Computed values

Co3Ag (space group Imm2), +1.5% shear strain between [001] and [010] | EAM (force field) | strain-induced change in total energy 0.077 meV per atom | shear stress σ_s 0.139 GPa
Co4GeSi3 (space group R3), applied [11-20]–[0001] shear of +3.38% | GFN1-xTB (tight binding) | strain-induced change in total energy 3.259 meV per atom | shear stress σ_s 2.669 GPa
bismuth(III) iodide (space group P-3), ε_biax = +3.6% in the (0001) plane, all other strains zero | PBE+D3(BJ) | strain-induced change in total energy 8.408 meV per atom | mean in-plane stress (negative in compression) 0.756 GPa
W2SSe3 (space group C2/m), +1% equibiaxial strain in (100) | MACE-MPA-0+D3(BJ) (machine-learned potential) | strain-induced change in total energy 3.004 meV per atom | mean in-plane stress (negative in compression) 2.388 GPa